Simulation summary

When the aqueous cleavage of the Ge-S bond of Ge(OH)3-SGeH3 (a cluster model of sulfur-passivated germanium) by H2O2 (keeping its O-O bond) (3 further explicit waters, etchant at 1 mol/L, associative path) is calculated with ωB97M-V/C-PCM//B3LYP-D4 (remark: this method missed its lab check), the relative Gibbs energy of the post-reaction complex (25 °C, separated reactants as zero) is 49.7 kJ mol⁻¹.